DFT results

displacement of one H2O from [Pd(H2O)4]²⁺(aq) by SO4²⁻(aq) to form [Pd(SO4)(H2O)3](aq), ligand, in any protonation state: sulfate by r2SCAN-D4/SMD//B3LYP-D4 with 12 explicit outer waters (remark: the same calculation in ωB97M-V/SMD missed its lab check; the method's mean absolute error on like measurements is 1.9 log units; a structure keeps a stray imaginary mode) -> log10 of the complex formation constant at 25 °C 8.9
aqueous complexation reaction [Fe(H2O)6]³⁺ + CHN4⁻ = [Fe(CH2N4)(OH)(H2O)4]²⁺ + H2O, ligand, in any protonation state: tetrazolate by PBE0-D3(BJ)/SMD//B3LYP-D4 with no outer waters (remark: the same calculation in ωB97M-V/SMD missed its lab check; the method's mean absolute error on like measurements is 8.8 log units) -> log10 of the complex formation constant at 25 °C 14.5
ligand exchange reaction [Pd(H2O)4]²⁺ + C6H5N3 → [Pd(C6H5N3)(H2O)3]²⁺ + H2O in water, ligand, in any protonation state: benzotriazole by ωB97M-V/SMD//B3LYP-D4 with no outer waters (remark: this method missed its lab check; the method's mean absolute error on like measurements is 8.1 log units) -> log10 of the complex formation constant at 25 °C 8.2, ΔrG⦵(25 °C) -46.9 kJ mol⁻¹
complex formation equilibrium [Co(H2O)6]³⁺ + C2O4²⁻ ⇄ [Co(C2O4)(H2O)4]⁺ + 2 H2O in aqueous medium, ligand, in any protonation state: oxalate by ωB97M-V/SMD//B3LYP-D4 with 12 explicit outer waters plus a DLPNO-CCSD(T) correction found without them (remark: the same calculation in ωB97M-V/SMD missed its lab check; the method's mean absolute error on like measurements is 2.3 log units; a large T1 diagnostic) -> log10 of the complex formation constant at 25 °C 20.4
displacement of H2O from [Cr(NH3)(H2O)5]³⁺ by NH3 to form [Cr(NH3)2(H2O)4]³⁺ in aqueous solution by PBE0-D3(BJ)/SMD//B3LYP-D4 with no outer waters (remark: the same calculation in ωB97M-V/SMD missed its lab check; the method's mean absolute error on like measurements is 8.8 log units) -> log10 of the complex formation constant at 25 °C 8.0
the aqueous equilibrium [Ce(H2O)8]³⁺ + NH3 ⇌ [Ce(NH3)(H2O)8]³⁺ by PBE0-D3(BJ)/SMD//B3LYP-D4 with no outer waters (remark: the same calculation in ωB97M-V/SMD missed its lab check; the method's mean absolute error on like measurements is 8.8 log units) -> log10 of the complex formation constant at 25 °C -0.2
the aqueous equilibrium [Ru(H2O)6]²⁺ + NO3⁻ ⇌ [Ru(NO3)(H2O)5]⁺ + H2O, ligand, in any protonation state: nitrate by ωB97M-V/SMD//B3LYP-D4 with 12 explicit outer waters (remark: this method missed its lab check; the method's mean absolute error on like measurements is 1.8 log units; a structure keeps a stray imaginary mode) -> log10 of the complex formation constant at 25 °C 2.9, ΔrG⦵(25 °C) -16.6 kJ mol⁻¹
the aqueous equilibrium [Y(H2O)8]³⁺ + C2H3O2⁻ ⇌ [Y(C2H3O2)(H2O)6]²⁺ + 2 H2O, ligand, in any protonation state: acetate by ωB97M-V/C-PCM//B3LYP-D4 with no outer waters (remark: the same calculation in ωB97M-V/SMD missed its lab check) -> log10 of the complex formation constant at 25 °C 13.8